Simulation summary

## titanium gallium nitride (Ti₈GaN₄) [I4/m]
MACE-MPA-0 (machine-learned potential) results
formation energy per atom: -1.31 eV per atom

## Zr-Cu-Cd compound ZrCu₄Cd [F-43m]
DFT (PBEsol) results
formation energy per atom: -0.18 eV per atom